MS1 run on NbW3 (space group Fm-3m), neutral Nb vacancy, 32-atom cell, W-rich (remark: doubtful: it includes the strain energy of another functional's geometry) finished: formation energy = 4.5 eV
DFT-r2SCAN run on YRuSi (space group No. 129), neutral Y antisite on the Ru site, pure-element reservoirs, 24-atom supercell finished: formation energy = 3.1 eV
MACE-MPA-0 (machine-learned potential) run on LaPtNiAl (space group No. 160), neutral Ni antisite on the Pt site, pure-element reservoirs, 32-atom supercell finished: formation energy = 1.3 eV
MACE-MPA-0 (machine-learned potential) run on La₂Zr₂O₅Te₂ (space group No. 139), neutral La antisite on the Zr site, pure-element reservoirs, 33-atom supercell finished: formation energy = -0.7 eV
r²SCAN+rVV10 run on La2Ru2Al (space group Immm), neutral Al vacancy, 35-atom cell, from the pure elements finished: formation energy = 2.7 eV
DFT-r2SCAN run on WPd12In3 (space group P4/mmm), neutral Pd vacancy (site 4 of 5), 32-atom cell, from the pure elements finished: formation energy = 1.8 eV
DFT-r2SCAN run on Ca2CoNiN2 (space group Pmmm), neutral N vacancy (next to 2 Co), 24-atom cell, from the pure elements finished: formation energy = 2.9 eV
DFT-PBEsol run on ordered LiInS₀.₅Te₁.₅ (space group No. 5), neutral Te vacancy (site 2 of 2), pure-element reservoirs, 32-atom supercell finished: formation energy = 1.7 eV
r²SCAN+rVV10 run on Sc₄PtAu₃ (space group No. 47), neutral Au vacancy (8-fold site), pure-element reservoirs, 32-atom supercell finished: formation energy = 1.9 eV
rSCAN run on MnCoSi₂ (space group No. 123), neutral Co antisite on the Mn site, pure-element reservoirs, 32-atom supercell (remark: doubtful: it includes the strain energy of another functional's geometry) finished: formation energy = 0.2 eV
DFT-HSE06 run on SrIn₂SnO₆ (space group No. 146), neutral In vacancy (site 2 of 2), pure-element reservoirs, 40-atom supercell (remark: doubtful: it includes the strain energy of another functional's geometry) finished: formation energy = 9.6 eV
DFT-PBEsol run on MgCoCrS₄ (space group No. 74), neutral S vacancy (next to 2 Co, 1 Cr and 1 Mg), pure-element reservoirs, 28-atom supercell finished: formation energy = 2.7 eV
r²SCAN+SOC run on VZn2Ga (space group P4/mmm), neutral V-on-Zn antisite, 32-atom cell, from the pure elements finished: formation energy = 0.4 eV
AM05 run on ordered AlP₀.₁₂₅As₀.₆₂₅Sb₀.₂₅ (space group No. 8), neutral Al vacancy (site 5 of 8), pure-element reservoirs, 32-atom supercell (remark: doubtful: it includes the strain energy of another functional's geometry) finished: formation energy = 2.5 eV
DFT (LDA) run on GaB₄P₅ (space group No. 160), neutral B vacancy (site 3 of 4), pure-element reservoirs, 40-atom supercell (remark: doubtful: it includes the strain energy of another functional's geometry) finished: formation energy = 3.3 eV
PET-OMat-S (machine-learned potential) run on Ti3Mo2Ni (space group P4/mmm), neutral Ni vacancy, 24-atom cell, from the pure elements finished: formation energy = 2.1 eV